DFT results

1. intermetallic ThCoIn [Pnma], spin-restricted: r²SCAN bulk elastic modulus 101 GPa
2. lithium magnesium manganese fluoride Li2MgMnF6 [R3]: r2SCAN+U bulk elastic modulus 73 GPa
3. LiAlO2 (lithium aluminate) [P63mc]: r²SCAN bulk elastic modulus 152 GPa
4. intermetallic Pa3Ni2 [R-3]: r²SCAN bulk elastic modulus 116 GPa